Computed values

When a surface Al atom (bonded to F and 4 O, and to N of the adsorbate; 1.7 Å below the adsorbate-free surface's top heavy atom) beside intact adsorbed HNMe2 on amorphous Al2O3 with a surface fluorine density of 7.2 nm⁻² (coverage 0.90 × 10¹⁴ cm⁻²) is calculated with r2SCAN ΔSCF on r2SCAN+rVV10 geometries (remark: its lab check passed, but had no case like this; one small patch, and a learned potential made the glass; the surface is metastable, as it has a lower form; its calibration, in a metal, may not carry over), the core-level Al 2p3/2 binding energy (from the vacuum level of the adsorbate-free surface, calibrated to one measured line) is 81.59 eV.